First-principles data

Crystal; Symmetry; Method; Bulk modulus [GPa]
tetragonal Hf2GeSi3; #119; DFT (r2SCAN); 132
cubic WHfCu6Te4Se4; #216; DFT (r2SCAN); 36